slab model of the tetragonal HfO$_2$ (101) surface (P42/nmc, free-standing, 6 cation layers), indexed using lattice constants 3.6 × 3.6 × 5.2 Å, uncoated, 1 V_O and 2 Hf-site Dy per lateral cell of 45 Å², dopants confined to the second cation plane from the top | one-shot HSE06 on r²SCAN+rVV10 orbitals and geometries (remark: not checked against measurements; the doped film is only metastable) | solution energy (taking up bixbyite Dy2O3 and giving off monoclinic HfO2): -0.751 eV per Dy